DFT results

We ran RPBE//rev-vdW-DF2 on ring-C6 adsorbed on Al/Co-terminated CoAl(110) (ring-C6: a ring of bare carbon atoms) (remark: the same calculation in rev-vdW-DF2 missed its lab check) and found that its formation energy relative to CH₄(g) and H₂(g) is 13.46 eV.
When Ta (Im-3m) (under a constant hydrostatic pressure of 8 GPa, in tension along [111], other stresses relaxed, stress and strain counted from the hydrostatic state) is calculated with r²SCAN (remark: past the first instability in r2SCAN), the d_min(Ta–Ta) at peak stress (neighbor pairs of the unstrained lattice) is 2.75 Å and the max. Ta-Ta interatomic distance at max. stress (zero-strain neighbor list) is 3.88 Å.
When one H2 molecule in a-SiO₂ with OH:Si = 1:6 (Si₃₆O₇₅H₆ cell) (static, min.-energy site, 1 cell, d(center–nearest atom) = 2.94 Å in pristine glass, min. contact d(H···O) = 2.71 Å) is calculated with r2SCAN+rVV10 (remark: the glass is a bond-switching model), the total Bader charge of the molecule is 0.00 e, the internuclear distance of the molecule's bond is 0.745 Å, the maximum displacement d_max of any glass atom is 0.03 Å and the glass-network distortion energy ΔE_dist is 0.00 eV.
When substitutional Co on Al sites at the Σ5 (210)[001] STGB in L1₂ Al₃Sc (solute concentration per unit boundary area: 2.68 nm⁻²) is calculated with LAK + Landauer transport (remark: the same calculation in r2SCAN missed its lab check on pure metals' clean boundaries; may not be converged), the solute-induced increase in specific grain boundary resistance is 1.13 fΩ m², the area-specific resistance is 2.69 fΩ m², the R̄ is 60.7 % and the Landauer conductance per unit area is 0.2258 ×10¹⁵ S/m².
When an O atom (bonded to 1 Si at 1.64 Å and 2 Hf at 2.12 to 2.31 Å; 2.6 Å from the defect's centre; 0.2 Å into the amorphous SiO2 from the interface) at interstitial H (charge -1; 0.5 Å into the amorphous SiO2 from the interface) in a stack of amorphous HfO2 on amorphous SiO2 is calculated with HSE06 ΔSCF (remark: atoms' shifts narrowly missed their lab check; one small model of the interface; includes a wider rearrangement of the stack), the defect-induced shift in the O 1s binding energy of the same atom is 0.58 eV.
When the reaction [C7H5O2]* + Ru(tmm)(CO)3 → [C7H5O2]Ru(tmm)(CO)2* + CO (Ru(tmm)(CO)3 = tricarbonyl(trimethylenemethane)ruthenium) at a full inhibitor layer of benzoic acid (bound by PhCOOH + NH2* → C7H5O2* + NH3; 4.3 per nm²), less one molecule per cell, on amorphous Si₃N₄ with surface densities of 4.3 NH₂ and 4.3 NH per nm² (in-plane cell area 1.16 nm²) is calculated with optB88-vdW//r2SCAN+rVV10 (remark: not checked against measurements; its edge-sharing tetrahedra may be unusually reactive; one patch of a glass that a learned potential made; the slab has a lower form), the transition-state energy referenced to the reactants at infinite separation is 1.07 eV, the Ea from the adsorbed state is 1.82 eV, the adsorbed-product state energy with respect to the isolated reactants is 0.98 eV and the reaction energy between isolated reactants and isolated products is 1.01 eV.
When dissociative electron attachment to gas-phase IrF(CO)₃ producing IrF(CO)₂⁻ and CO is calculated with ωB97M-V//ωB97X-D3(BJ) (remark: not checked against measurements), the thermochemical onset at 0 K is -0.39 eV.
When As on Si's site in alpha-quartz SiO2 (P3221) is calculated with G0W0 from r2SCAN + r2SCAN relaxation energies (remark: a charge may not be stable; the host's gap may be too narrow; not converged with the cell's size; not checked against measurements), the (+/0) defect level above the top of the valence band is 5.56 eV and the acceptor ionization energy (0/-) is 5.43 eV.
We ran rev-vdW-DF2//r2SCAN+rVV10 on InMe3 adsorbed on 4H-SiC(0001), with one H on each top Si atom (adsorbed without dissociation, 1.02/nm²) (remark: not checked against measurements) and found that its adsorption energy (negative if bound) is -0.38 eV.
When the gas-phase reaction InCl2(NHiPr) → InCl2 + NHiPr is calculated with a collision-limit estimate on PBE0-D3(BJ) (remark: not checked against measurements), the log10 of the upper limit to the high-pressure-limit rate constant (s⁻¹) at 200 °C is -7.8, the log10 of the upper limit to the high-pressure-limit rate constant (s⁻¹) at 300 °C is -3.0 and the log10 of the upper limit to the high-pressure-limit rate constant (s⁻¹) at 400 °C is 0.4.
When SiIOH adsorbed on Si-terminated Mo5Si3(110) is calculated with optB88-vdW//rev-vdW-DF2 (remark: the same calculation in rev-vdW-DF2 missed its lab check), the formation energy with H₂O(g), SiH₄(g), HI(g) and H₂(g) as reference species is -2.75 eV.
When Si-N bond breaking by H2O (HF-assisted, aqueous, Si3N4 cluster model Si(NH₂)₂F-NHSiH₃) (associative pathway, 3 additional explicit waters, etchant concentration 1 mol/L) is calculated with LC-ωPBE-D3(BJ)/SMD//B3LYP-D4 (remark: this method missed its lab check), the ΔG(separated reactants → adduct IM3) at 25 °C is -48.1 kJ mol⁻¹, the relative Gibbs energy of TS4 (Si-O bond forming, 25 °C, separated reactants = 0) is -35.4 kJ mol⁻¹, the free energy of the adduct INT4 relative to the isolated reactants at 25 °C is -35.7 kJ mol⁻¹, the relative Gibbs free energy of TS5 (2 H transfers, 25 °C, separated reactants = 0) is -31.5 kJ mol⁻¹, the Gibbs energy change from the separated reactants to the fifth intermediate (adduct) at 25 °C is -39.5 kJ mol⁻¹ and the Gibbs energy of the sixth transition state relative to the separated reactants (2 H transfers, 25 °C) is -30.1 kJ/mol.
When TaLiO₃ (R3c) (LiNbO₃-type, (0001)[-1100] shear, other stress components relaxed) is calculated with HSE06 on r2SCAN geometries (remark: the same calculation in r2SCAN missed its lab check; the functionals may not fail in the same way; in r2SCAN an instability sets in before the peak), the ideal shear strength τ_max (estimated at the strain where the r2SCAN stress peaks) is 12.5 GPa.
When neutral Ga–O bond hydrolysis in Ga(OH)F(H₂O)–OGa(OH)₂(H₂O) (Ga₂O₃ cluster model) in water (+3 explicit H2O, pure H2O, hydrolysis) is calculated with B3LYP-D4/C-PCM (remark: this method missed its lab check; the metal has fewer neighbors than in many solids, so may react far more easily than its film; the metal may hold too few waters; ωB97M-V's barriers on metals are below measured ones; forms with a further bridge, which can be much lower, were left out), the G(top) − G(bottom) at 25 °C for the two points that set the ωB97M-V barrier is 35.9 kJ mol⁻¹.
We ran ωB97X-D3(BJ) on the reactant complex of the gas-phase reaction HfCp2Cl2 + B(OH)(OSiH3)2 → Hf(OB(OSiH3)2)Cp2Cl + HCl (singlet; second reactant: a molecular model of boron's hydroxyl; surface modeled: silica) and found that its ΔS(298 K, 1 bar) relative to separated reactants is -173.9 J/(mol K) and its Hirshfeld charge of the first reactant fragment is 0.06 e.
We ran HSE06 (partly with r2SCAN force constants) + T-matrix and Boltzmann transport on tungsten substituting for gallium in GaInZnO₄ (R3m) (ordered approximant, net defect charge +3 e, 1×10²⁶ defects/m³, e-ph scattering omitted) (remark: the same calculation in r2SCAN missed its lab check on dopants that give free carriers; the defect's scattering is probably a little low; the real, disordered material conducts heat much less well) and found that its mean defect-induced phonon scattering rate at 0.5 THz is 0.046 ns⁻¹, its mean defect-induced phonon scattering rate at 1 THz is 0.79 ns⁻¹, its mean defect-induced phonon scattering rate at 1.5 THz is 5.1 ns⁻¹, its mean defect-induced phonon scattering rate at 2 THz is 29 ns⁻¹, its mean defect-induced phonon scattering rate at 3 THz is 72 ns⁻¹ and its mean defect-induced phonon scattering rate at 4 THz is 91 ns⁻¹.
We ran transition-state theory on HSE06-D3(BJ)//r2SCAN+rVV10 on the reaction Mo(C6H6)2 → Mo(C6H6)* + C6H6 at a full inhibitor layer of (dimethylamino)trimethylsilane (bound by SiMe3(NMe2) + H* → SiC3H9* + C2H7N; 2.7 per nm²), less one molecule per cell, on a-Al₂O₃ with an OH site density of 7.2 sites/nm² (A = 1.11 nm², P = 10 Pa) (remark: not checked against measurements; from a constrained structure, not a true saddle; one patch of a glass that a learned potential made; the slab has a lower form; the true top may be higher; with estimated vibrations) and found that its Arrhenius activation energy Ea with the adsorbed state as initial state, T = 250 °C is 1.45 eV and its log10 of the rate constant from the adsorbed state in s⁻¹ at 250 °C is -0.5.
We ran optB88-vdW//rev-vdW-DF2 on the reaction CH3NH* → CH3* + NH* on N-terminated ε-TaN(10-11) (remark: not checked against measurements) and found that its surface reaction energy ΔE, each adsorbate in its own cell is -0.98 eV.
We ran r2SCAN+rVV10 on Pca2_1 Hf₀.₅Zr₀.₅O₂:(Gd,Ga) with 6.25% Gd and 6.25% Ga on the cation sublattice and 3.12% charge-compensating V_O on the O sublattice (no applied stress, one quasirandom Hf₁₄Zr₁₄Gd₂Ga₂O₆₂ supercell, single-domain homogeneous reversal, Pbcm-mediated, O crossing from one side of the cation planes to the other) (remark: includes an atom's hop to another site) and found that its average anion displacement relative to the cations is 0.765 Å and its mean effective charge of an anion over its switching displacement is -2.02 e.
When the gas-phase dissociation Ir(Me-amd)(cod)⁻ → Ir(Me-amd)⁻ (rearranged) + cod (Me-amd: N,N'-dimethylacetamidinato, cod: 1,5-cyclooctadiene) is calculated with ωB97M-V//ωB97X-D3(BJ) (remark: not checked against measurements; includes a large, rough spin-orbit shift; more diffuse functions might bind the anion more; the ion is at best metastable; a dipole-bound anion wouldn't show in this basis), the ΔE of dissociation at 0 K is 3.64 eV.
When Ge_2O≡Ge dangling bond near the Ge(001)/GeO₂ interface (0.9 Å into the Ge from interface 1, total charge +1, reaction: Ge-H + H in a bond of the channel → bare Ge + H2) is calculated with r²SCAN (remark: one path at one site in one model; more than one step, with one saddle converged; not checked against measurements), the forward reaction barrier is 1.24 eV and the Ea,rev is 1.18 eV.
We ran ωB97M-V/SMD//B3LYP-D4 on Si-Br bond cleavage in SiH₂(SiH₃)-Br (cluster model of halogen-etched Si) by aqueous HF₂⁻ (associative pathway, 3 additional explicit waters, etchant concentration 1 mol/L) (remark: this method missed its lab check) and found that its ΔG(separated reactants → reactant complex) at 25 °C is 31.4 kJ mol⁻¹, its Gibbs energy of the addition intermediate at 25 °C measured from the isolated reactants is -29.4 kJ mol⁻¹, its Gibbs energy of the second transition state relative to the separated reactants (Si-O forms and Si-Br breaks, 25 °C) is -10.0 kJ/mol and its G(product complex) − G(separated reactants) at 25 °C is -42.0 kJ mol⁻¹.
When the recoil ejection of O from the surface of initially bare TiN(100), then modified (N replaced by 2 O: 1.4 per nm²) (O recoil perpendicular to and away from the surface, outermost site, 1 O–Ti surface bond, cell area 0.71 nm², 0 K) is calculated with r²SCAN (remark: not checked against measurements), the rigid dissociation energy for loss of neutral O (no atoms relaxed) is 7.50 eV.
We ran RPBE//rev-vdW-DF2 on the reaction CHCHC* → C2H2* + C* on Si-terminated C54-TiSi2(111) (remark: the saddle has no imaginary mode on a rigid slab) and found that its energy barrier for the surface reaction from the adsorbed initial state is 1.23 eV.